Calculations on trigonal Al2B6N5P3 [P3m1] with DFT-PBEsol (remark: without LO-TO splitting) yield a highest-frequency Γ mode without LO–TO splitting of 1076 cm-1. With DFT (LDA), we obtain for Zn4S2SeTe [R3m] (remark: without LO-TO splitting) a highest-frequency Γ mode without LO–TO splitting of 341 cm-1. With DFT-r2SCAN, we obtain for rhombohedral Hg6MgSe5Te2 [R3m] (-0.8% biaxial strain in the (0001) plane) (remark: without LO-TO splitting) a highest-frequency Γ mode without LO–TO splitting of 307 cm-1. With DFT-PBEsol, we obtain for orthorhombic cobalt bismuth telluride (CoBiTe) [Pmn21] (remark: without LO-TO splitting) a highest-frequency Γ mode without LO–TO splitting of 241 cm-1. Calculations on tetragonal Ir2LaB2N [I4/mmm] (-0.8% uniaxial strain along [001]) with DFT-PBEsol (remark: without LO-TO splitting) yield a highest-frequency Γ mode without LO–TO splitting of 1139 cm-1. Calculations on monoclinic potassium bismuth oxide (KBiO2) [C2/c] (+2% biaxial strain in the (010) plane) with DFT-PBEsol (remark: without LO-TO splitting) yield a highest-frequency Γ mode without LO–TO splitting of 508 cm-1. Calculations on monoclinic Li3PSe3S [Cm] with rev-vdW-DF2 (remark: without LO-TO splitting) yield a highest-frequency Γ mode without LO–TO splitting of 483 cm-1. With optPBE-vdW, we obtain for Ga4P3Sb [Amm2] (remark: without LO-TO splitting) a highest-frequency Γ mode without LO–TO splitting of 339 cm-1. With DFT-PBEsol, we obtain for monoclinic Sn5Ge4Pb3 [Cm] (remark: without LO-TO splitting) a highest-frequency Γ mode without LO–TO splitting of 223 cm-1. With DFT-PBEsol, we obtain for orthorhombic CdBeSeTe [Pmm2] (+1.5% uniaxial strain along [001]) (remark: without LO-TO splitting) a highest-frequency Γ mode without LO–TO splitting of 469 cm-1. With DFT-HSE06, we obtain for rhombohedral V3Mo2 intermetallic [R-3m] (-0.75% uniaxial strain along [0001]) (remark: without LO-TO splitting) a highest-frequency Γ mode without LO–TO splitting of 284 cm-1. With DFT-r2SCAN, we obtain for tetragonal Pd2AuZn3 intermetallic [P4/mmm] (at 2.5 GPa) (remark: without LO-TO splitting) a highest-frequency Γ mode without LO–TO splitting of 205 cm-1. Calculations on YCo2Ge2 [I4/mmm] with DFT-HSE06 (remark: without LO-TO splitting) yield a highest-frequency Γ mode without LO–TO splitting of 318 cm-1. With PET-OMat-S (machine-learned potential), we obtain for rhombohedral Zr2AuAl3 intermetallic [R-3m] (remark: without LO-TO splitting) a highest-frequency Γ mode without LO–TO splitting of 449 cm-1. Calculations on rhombohedral barium gold silicide (Ba2AuSi) [R3m] with PET-OMAD-S (machine-learned potential) (remark: without LO-TO splitting) yield a highest-frequency Γ mode without LO–TO splitting of 249 cm-1. With DFT-r2SCAN, we obtain for hcp Cd (at 6 GPa) (remark: doubtful: the k-mesh, or the interpolation on it, may be too coarse; without LO-TO splitting) a highest-frequency Γ mode without LO–TO splitting of 152 cm-1.